Task: estimate the r2SCAN on a learned potential's paths result for yttrium vacancy hopping in perovskite YGaO3 (ion charge: 3, path: the easiest that leads in all three directions).
Answer: migration barrier Em for 3D percolation 3.56 eV

Q: What does r2SCAN+rVV10 on a learned potential's paths give for selenium interstitial migration in sphalerite-type CdSe (path: the easiest that leads in all three directions)?
A: The migration barrier Em for 3D percolation is 0.23 eV.

Q: What does r2SCAN on a learned potential's paths give for lanthanum vacancy hopping in hexagonal La3RhPd2Sn3 (P-62m, #189) (path: the easiest that leads in all three directions)?
A: The migration barrier Em for 3D percolation is 2.92 eV.

Task: estimate the r2SCAN+U on a learned potential's paths result for Ag migration by the vacancy mechanism in AgCoPaO4 (Imma) (charge: 1, path: the easiest that leads in all three directions).
Answer: migration barrier Em for 3D percolation 0.52 eV

Q: What does r2SCAN+rVV10 on a learned potential's paths give for antimony interstitial migration in orthorhombic Ba2ZnSb2 (Ibam, #72) (path: the easiest that leads in all three directions)?
A: The migration barrier Em for 3D percolation is 0.91 eV.

Q: What does r2SCAN on a learned potential's paths give for magnesium vacancy hopping in rhombohedral MgCN2 (R-3m, #166) (ion charge: 2, path: the easiest that leads in all three directions)?
A: The migration barrier Em for 3D percolation is 3.77 eV.

Task: estimate the r2SCAN+U on a learned potential's paths result for Al migration by the vacancy mechanism in AlWO4 (Cmmm) (charge: 3, path: the easiest that leads in all three directions).
Answer: migration barrier Em for 3D percolation 2.31 eV

Task: estimate the r2SCAN on a learned potential's paths result for copper interstitial migration in chalcopyrite CuInS2 (ion charge: 1, path: the easiest that leads in all three directions).
Answer: migration barrier Em for 3D percolation 0.17 eV

Task: estimate the r2SCAN+rVV10 on a learned potential's paths result for selenium interstitial migration in tetragonal CdZnSe2 (P-4m2, #115) (path: the easiest that leads in all three directions).
Answer: migration barrier Em for 3D percolation 0.82 eV

Task: estimate the r2SCAN on a learned potential's paths result for oxygen vacancy hopping in rutile-type TaO2 (path: the easiest that leads in all three directions).
Answer: migration barrier Em for 3D percolation 1.36 eV

Q: What does r2SCAN on a learned potential's paths give for oxygen vacancy hopping in triclinic Hf3TiO8 (P-1, #2) (ion charge: -2, path: the easiest that leads in all three directions)?
A: The migration barrier Em for 3D percolation is 0.97 eV.

Task: estimate the r2SCAN on a learned potential's paths result for nickel interstitial migration in orthorhombic YMgNi2 (Amm2, #38) (path: the easiest that leads in all three directions).
Answer: migration barrier Em for 3D percolation 1.14 eV

Task: estimate the r2SCAN on a learned potential's paths result for Cu migration by the vacancy mechanism in Cu2ZnSiS4 (Pmn21) (charge: 1, path: the easiest that leads in all three directions).
Answer: migration barrier Em for 3D percolation 1.33 eV

Q: What does r2SCAN+rVV10 on a learned potential's paths give for As migration by the vacancy mechanism in Sr3Al2As4 (C2/c) (charge: -3, path: the easiest that leads in all three directions)?
A: The migration barrier Em for 3D percolation is 2.53 eV.

Q: What does r2SCAN on a learned potential's paths give for B migration by the interstitial mechanism in MnB (Cmcm) (path: the easiest that leads in all three directions)?
A: The migration barrier Em for 3D percolation is 2.04 eV.

Task: estimate the r2SCAN+rVV10 on a learned potential's paths result for silver interstitial migration in tetragonal AgMg2AlSe4 (I-42m, #121) (ion charge: 1, path: the easiest that leads in all three directions).
Answer: migration barrier Em for 3D percolation 0.62 eV

Task: estimate the r2SCAN on a learned potential's paths result for selenium vacancy hopping in monoclinic V5Se4 (C2/m, #12) (path: the easiest that leads in all three directions).
Answer: migration barrier Em for 3D percolation 3.71 eV

Q: What does r2SCAN on a learned potential's paths give for Si migration by the vacancy mechanism in ThSi2-type YSi2 (I41/amd) (path: the easiest that leads in all three directions)?
A: The migration barrier Em for 3D percolation is 0.13 eV.

Task: estimate the r2SCAN on a learned potential's paths result for zinc vacancy hopping in clinopyroxene ZnSiO3 (ion charge: 2, path: the easiest that leads in all three directions).
Answer: migration barrier Em for 3D percolation 2.33 eV

Task: estimate the r2SCAN on a learned potential's paths result for oxygen vacancy hopping in triclinic Hf3ZrO8 (P-1, #2) (ion charge: -2, path: the easiest that leads in all three directions).
Answer: migration barrier Em for 3D percolation 0.97 eV

Q: What does r2SCAN on a learned potential's paths give for boron vacancy hopping in tetragonal Nb2Ru5GaB2 (P4/mbm, #127) (path: the easiest that leads in all three directions)?
A: The migration barrier Em for 3D percolation is 4.28 eV.

Task: estimate the r2SCAN on a learned potential's paths result for carbon vacancy hopping in tetragonal CeC2 (I4/mmm, #139) (path: the easiest that leads in all three directions).
Answer: migration barrier Em for 3D percolation 2.29 eV

Task: estimate the r2SCAN+rVV10 on a learned potential's paths result for strontium vacancy hopping in tetragonal Sr4Bi2O (I4/mmm, #139) (ion charge: 2, path: the easiest that leads in all three directions).
Answer: migration barrier Em for 3D percolation 1.36 eV

Task: estimate the r2SCAN on a learned potential's paths result for oxygen vacancy hopping in orthorhombic Sr2CuO3 (Immm, #71) (ion charge: -2, path: the easiest that leads in all three directions).
Answer: migration barrier Em for 3D percolation 3.08 eV